Simulation summary

compound, space group, case, theory, remark, result
hexagonal La2O3, P-3m1, "interstitial N, in the growth that favours it most, with chemical potentials relative to the elements of -1.03 eV for N", r2SCAN with HSE06 band edges, a lower state may be missing; not checked against measurements, defect formation energy at mid-gap 4.44 eV
YAG (yttrium aluminium garnet), -, "Sb atom occupying an Y lattice site, using elemental reference phases for the atomic chemical potentials", r2SCAN with HSE06 band edges, not checked against measurements, defect formation energy at mid-gap 7.82 eV; thermodynamically stable charge state at E_F = E_VBM + E_g/2 0.00 e
molybdenite (moly disulfide), "P6₃/mmc, hexagonal", "Ti atom occupying a Mo lattice site, using elemental reference phases for the atomic chemical potentials", r2SCAN+rVV10 with HSE06 band edges, not checked against measurements, defect formation energy at mid-gap -0.90 eV; thermodynamically stable charge state at E_F = E_VBM + E_g/2 -1 e
rutile tin(IV) oxide, -, "Si atom occupying an O lattice site, using elemental reference phases for the atomic chemical potentials", r2SCAN with HSE06 band edges, an unsure finite-size correction; not checked against measurements, defect formation energy at mid-gap 0.40 eV; thermodynamically stable charge state at E_F = E_VBM + E_g/2 4 e
zinc-blende boron nitride, -, "P atom occupying a N lattice site, using elemental reference phases for the atomic chemical potentials", rev-vdW-DF2 with HSE06 band edges, not converged with the cell's size; not checked against measurements, defect formation energy at mid-gap 7.02 eV; thermodynamically stable charge state at E_F = E_VBM + E_g/2 0.00 e
cubic yttrium sesquioxide, -, "interstitial Ag, using elemental reference phases for the atomic chemical potentials", rev-vdW-DF2 with HSE06 band edges, a lower state may be missing; not checked against measurements, defect formation energy at mid-gap 3.46 eV; thermodynamically stable charge state at E_F = E_VBM + E_g/2 1 e
tetraboron carbide (B₄C), "Cm, monoclinic", "H atom occupying a C lattice site, Wyckoff site 2a, coordination number 4 with B ligands, mean distance 1.56 Å, each chemical potential equal to the energy per atom of the pure element", HSE06, not checked against measurements, "defect formation energy at mid-gap 1.84 eV; thermodynamically stable charge state at E_F = E_VBM + E_g/2 -1 e; defect formation energy ΔH_D,q (q = +1, E_F = E_V) 2.45 eV; defect formation energy ΔH_D,q (q = 0, E_F = E_V) 2.81 eV; defect formation energy ΔH_D,q (q = -1, E_F = E_V) 3.73 eV"
1T-hafnium(IV) sulfide, -, "W atom occupying a Hf lattice site, using elemental reference phases for the atomic chemical potentials", HSE06, a hybrid suits this metal reservoir poorly; not checked against measurements, "defect formation energy at mid-gap 4.42 eV; thermodynamically stable charge state at E_F = E_VBM + E_g/2 0.00 e; defect formation energy ΔH_D,q (q = +2, E_F = E_V) 3.35 eV; defect formation energy ΔH_D,q (q = +1, E_F = E_V) 3.71 eV; defect formation energy ΔH_D,q (q = 0, E_F = E_V) 4.42 eV; defect formation energy ΔH_D,q (q = -1, E_F = E_V) 5.53 eV"
indium mononitride (InN), -, "Fe atom occupying an In lattice site, using elemental reference phases for the atomic chemical potentials", r2SCAN with HSE06 band edges, an unsure finite-size correction; not checked against measurements, defect formation energy at mid-gap 0.45 eV; thermodynamically stable charge state at E_F = E_VBM + E_g/2 1 e
alpha-tin(II) oxide, "P4/nmm, tetragonal", "interstitial F, using elemental reference phases for the atomic chemical potentials", HSE06, an unsure finite-size correction; a lower state may be missing; not checked against measurements, "defect formation energy at mid-gap -2.21 eV; thermodynamically stable charge state at E_F = E_VBM + E_g/2 1 e; defect formation energy ΔH_D,q (q = +1, E_F = E_V) -2.38 eV; defect formation energy ΔH_D,q (q = -1, E_F = E_V) -1.84 eV"
B-ditantalum pentoxide, -, "interstitial K, using elemental reference phases for the atomic chemical potentials", HSE06, a lower state may be missing; not checked against measurements, "defect formation energy at mid-gap 0.23 eV; thermodynamically stable charge state at E_F = E_VBM + E_g/2 1 e; defect formation energy ΔH_D,q (q = +1, E_F = E_V) -2.15 eV; defect formation energy ΔH_D,q (q = 0, E_F = E_V) 2.43 eV"
calcium difluoride (CaF₂), "Fm-3m, cubic", "Si atom occupying a F lattice site, using elemental reference phases for the atomic chemical potentials", r2SCAN with HSE06 band edges, an unsure finite-size correction; not checked against measurements, defect formation energy at mid-gap 8.99 eV; thermodynamically stable charge state at E_F = E_VBM + E_g/2 3 e
CuAu-ordered GaAlAs₂, "P-4m2, tetragonal", "P atom occupying an As lattice site, ordered alloy, chemical potentials referenced to the elemental phases", r2SCAN with HSE06 band edges, not checked against measurements, defect formation energy at mid-gap -0.15 eV; thermodynamically stable charge state at E_F = E_VBM + E_g/2 0.00 e
4H-SiC, P63mc, "Mg on C's site, on the 2a site with 4 Si neighbours at a mean 1.89 Å, with the pure elements as reservoirs", HSE06, not checked against measurements, "defect formation energy at mid-gap 8.68 eV; thermodynamically stable charge state at E_F = E_VBM + E_g/2 2 e; defect formation energy ΔH_D,q (q = +4, E_F = E_V) 3.57 eV; defect formation energy ΔH_D,q (q = +3, E_F = E_V) 4.31 eV; defect formation energy ΔH_D,q (q = +2, E_F = E_V) 5.54 eV; defect formation energy ΔH_D,q (q = 0, E_F = E_V) 9.21 eV"
2H-MoTe2, P63/mmc, "interstitial Cl, with the pure elements as reservoirs", HSE06, a lower state may be missing; not checked against measurements, "defect formation energy at mid-gap 1.20 eV; thermodynamically stable charge state at E_F = E_VBM + E_g/2 -1 e; defect formation energy ΔH_D,q (q = +1, E_F = E_V) 1.19 eV; defect formation energy ΔH_D,q (q = -1, E_F = E_V) 1.81 eV"
InAl₇N₈, "Cm, monoclinic", "Zn atom occupying an In lattice site, ordered alloy, chemical potentials referenced to the elemental phases", rev-vdW-DF2 with HSE06 band edges, not checked against measurements, defect formation energy at mid-gap -0.23 eV; thermodynamically stable charge state at E_F = E_VBM + E_g/2 -1 e